DFT results

According to DFT (PBEsol), the band of the bend of OH bonded to Hf and Si (one mode per cell) at the reacting site after the step Hf-O-H* + HfCl4 → Hf-O-HfCl3* + HCl (earlier: HfCl4 binds at O-H and loses Cl as HCl, then H2O replaces the grafted group's Cl with OH, releasing HCl (three times)) on hydroxylated α-cristobalite SiO2(101) (single silanols, 4.9 OH/nm²) (slab model with a cell area of 1.6 nm²) (remark: not checked against measurements; the product may have lower forms; rough, from few k-points) has an in-plane IR intensity per cell (x + y) of 98 km/mol.